Simulation summary

| Formula | Symmetry | Case | Method | Eg used (HSE06+SOC) [eV] |
|---|---|---|---|---|
| K2Te3 | Pnma | temperature: 600, bands: hse06, carriers: electrons, doping: 19 | r2SCAN's bands fitted to HSE06's (with spin-orbit coupling) | 1.22 |